Simulation summary

* C at the coincidence interface of Ir(111) with O-terminated α-quartz SiO2(0001), most stable site, one solute atom per 0.83 nm², matched at 13:4 surface cells, rotated by 13.9°, SiO2 strained by -0.4% and -0.4%: r2SCAN (remark: an idealized interface, with no sites tried inside the SiO2; the partner has distorted; a lower, rearranged form isn't counted) shortest C-O distance from the solute 1.26 Å, Bader partial charge of the C impurity atom 0.58 e, Voronoi volume V_V of solute C 12.4 Å³